DFT results

DFT (PBEsol) gives Pb diffusion along the Σ5(310)[001] STGB in fcc Rh (remark: the same calculation in r2SCAN missed its lab check) a migration barrier of the pair of substitutional Pb and a vacancy on Rh sites (along [001]) of 1.71 eV, a migration barrier of the pair of substitutional Pb and a vacancy on Rh sites (along [1-30]) of 1.93 eV and a migration barrier of the Pb interstitial or interstitialcy (along [001]) of 1.55 eV.